Calculated properties

- hydroxylated monoclinic ZrO2(-111), with 4.5 bridging OH per nm², HfCl4 adsorbed on a full inhibitor layer of butanal (bound by butanal + H* → C4H9O*; 3.0 per nm²), less one molecule per cell,, 1.33 nm² cell: transition-state theory on HSE06-D3(BJ)//r²SCAN+rVV10 (remark: not checked against measurements; with estimated vibrations) Arrhenius desorption activation energy of the intact molecule at 250 °C 3.23 eV, log10[k_des,mol (s⁻¹)] at 150 °C -21.2, log10[k_des,mol (s⁻¹)] at 250 °C -13.8, log10[k_des,mol (s⁻¹)] at 350 °C -8.9
- bare Mo(110) slab, bis(cyclopentadienyl)dihydridomolybdenum adsorbed on a full inhibitor layer of (dimethylamino)trimethylsilane (bound by SiMe3(NMe2) → SiC5H14N* + ½ H2; 2.0 per nm²), less one molecule per cell,, 1.54 nm² cell: transition-state theory on optB88-vdW//r²SCAN+rVV10 (remark: not checked against measurements; with estimated vibrations) Arrhenius desorption activation energy of the intact molecule at 250 °C 2.73 eV, log10[k_des,mol (s⁻¹)] at 150 °C -14.1, log10[k_des,mol (s⁻¹)] at 250 °C -7.8, log10[k_des,mol (s⁻¹)] at 350 °C -3.6
- bare W(110) slab, MoOCl4 adsorbed on a full inhibitor layer of ethanol (bound by EtOH → C2H5O* + ½ H2; 6.7 per nm²), 1.48 nm² cell: transition-state theory on r²SCAN+rVV10 (remark: not checked against measurements; each molecule is taken to wait as the bound ion; the adsorbed precursor is ionized, so this holds only at about one per cell; with estimated vibrations) Arrhenius desorption activation energy of the intact molecule at 400 °C 2.25 eV, log₁₀ of the Arrhenius prefactor for desorption of the intact molecule, in s⁻¹, at 400 °C 16.6, log10[k_des,mol (s⁻¹)] at 250 °C -5.2, log10[k_des,mol (s⁻¹)] at 400 °C -0.3, log10[k_des,mol (s⁻¹)] at 550 °C 2.8
- Cu2O(100) with 5.6×10¹⁴ cm⁻² bridging OH (copper native oxide model), HfCl4 adsorbed on a full inhibitor layer of 3-hexyne (bound by hexyne + H* → C6H11*; 2.8 per nm²), less one molecule per cell,, 1.43 nm² cell: transition-state theory on r²SCAN+rVV10 (remark: not checked against measurements; with estimated vibrations) Arrhenius desorption activation energy of the intact molecule at 250 °C 1.44 eV, log₁₀ of the Arrhenius prefactor for desorption of the intact molecule, in s⁻¹, at 250 °C 17.1, log10[k_des,mol (s⁻¹)] at 150 °C 0.0, log10[k_des,mol (s⁻¹)] at 250 °C 3.3, log10[k_des,mol (s⁻¹)] at 350 °C 5.5
- methylated a-SiO2 representing SiOCH, with surface densities of 2.8 nm⁻² for Si-CH3 and 1.4 nm⁻² for OH, RuO4 adsorbed on a full inhibitor layer of butyltrihydroxysilane (bound by Si(nBu)(OH)3 → SiC4H11O3* + H*; 2.8 per nm²), 1.45 nm² cell: transition-state theory on r²SCAN+rVV10 (remark: not checked against measurements; one patch of a glass that a learned potential made; the slab may have a lower form; with estimated vibrations) Arrhenius desorption activation energy of the intact molecule at 250 °C 0.41 eV, log₁₀ of the Arrhenius prefactor for desorption of the intact molecule, in s⁻¹, at 250 °C 15.4, log10[k_des,mol (s⁻¹)] at 150 °C 10.5, log10[k_des,mol (s⁻¹)] at 250 °C 11.5, log10[k_des,mol (s⁻¹)] at 350 °C 12.1
- β-Si3N4(0001) with Si-H and NH surface densities of 6.0 and 6.0 nm⁻², aniline adsorbed, 1.50 nm² cell: transition-state theory on optB88-vdW//r²SCAN+rVV10 (remark: not checked against measurements) Arrhenius desorption activation energy of the intact molecule at 250 °C 0.64 eV, log10[k_des,mol (s⁻¹)] at 150 °C 9.3, log10[k_des,mol (s⁻¹)] at 250 °C 10.8, log10[k_des,mol (s⁻¹)] at 350 °C 11.8, log10[k_des,mol (s⁻¹)] at 450 °C 12.4
- amorphous Al2O3 surface bearing 7.2 OH groups per nm², trimethylgallium adsorbed, 1.11 nm² cell: transition-state theory on HSE06-D3(BJ)//r²SCAN+rVV10 (remark: not checked against measurements; includes a surface proton's move; one patch of a glass that a learned potential made; the slab has a lower form) Arrhenius desorption activation energy of the intact molecule at 250 °C 1.24 eV, log10[k_des,mol (s⁻¹)] at 150 °C 3.5, log10[k_des,mol (s⁻¹)] at 250 °C 6.4, log10[k_des,mol (s⁻¹)] at 350 °C 8.3, log10[k_des,mol (s⁻¹)] at 450 °C 9.7
- amorphous HfO2 surface bearing 6.7 OH groups per nm², HfI4 adsorbed on a full inhibitor layer of acetic acid (bound by AcOH + OH* → C2H3O2* + H2O; 6.7 per nm²), 1.19 nm² cell: transition-state theory on rev-vdW-DF2//r²SCAN+rVV10 (remark: not checked against measurements; one patch of a glass that a learned potential made; with estimated vibrations) Arrhenius desorption activation energy of the intact molecule at 250 °C 1.38 eV, log10[k_des,mol (s⁻¹)] at 150 °C 2.8, log10[k_des,mol (s⁻¹)] at 250 °C 5.9, log10[k_des,mol (s⁻¹)] at 350 °C 8.1